## MnGeN2 in Pna21, (110) surface
r2SCAN meta-GGA results
specific surface energy: 1.67 J/m2

## trigonal MoP2S2 (0001) in P3m1
r²SCAN+rVV10 results
specific surface energy: 0.15 J/m2

## MnFeSn in Pnma, (110) surface
r2SCAN meta-GGA results
specific surface energy: 1.00 J/m2

## monoclinic Fe3Rh4 (010) in C2/m
r2SCAN meta-GGA results
specific surface energy: 2.15 J/m2

## orthorhombic V3Co2NiSi3 (102) in Amm2
r2SCAN meta-GGA results
specific surface energy: 2.39 J/m2

## tetragonal Fe2B in I4/mcm, (110) surface
r2SCAN meta-GGA results
specific surface energy: 3.05 J/m2

## orthorhombic ZnGeSb2 (320) in Pna2_1
r²SCAN+rVV10 results
specific surface energy: 0.67 J/m2

## tetragonal BaClF5 (100) in I4/mcm
r2SCAN meta-GGA results
specific surface energy: 0.09 J/m2

## RbCdInBi2 in P21/m, (011) surface
r²SCAN+rVV10 results
specific surface energy: 0.40 J/m2

## orthorhombic SnNbO3F (001) in Pna2_1
r2SCAN meta-GGA results
specific surface energy: 0.50 J/m2

## trigonal Nb11Tc7O52 (0001) in P3
r2SCAN meta-GGA results
specific surface energy: 0.01 J/m2

## YAP (YAlO3), (120) surface
r2SCAN meta-GGA results
specific surface energy: 1.82 J/m2

## ZrCo3 in R-3m, (01-12) surface
r2SCAN meta-GGA results
specific surface energy: 2.23 J/m2

## BaSi(PO4)2 in C2/m, (201) surface
r2SCAN meta-GGA results
specific surface energy: 0.82 J/m2

## orthorhombic NaTaNb2N4 (101) in Pmma
r2SCAN meta-GGA results
specific surface energy: 1.85 J/m2

## cubic TiFeIrSi (210) in F-43m
r2SCAN meta-GGA results
specific surface energy: 2.30 J/m2